First-principles data

[DFT-r2SCAN] TiSi2 (space group Cmcm), Br trapped at a vacancy of Si, the lowest of the inequivalent Si sites, Br next to 4 Ti and 8 Si: shortest Br-Ti distance = 2.67 Å, shortest Br-Si distance = 2.70 Å, distance of Br from the nearest ideal Si site (a vacated one) = 0.02 Å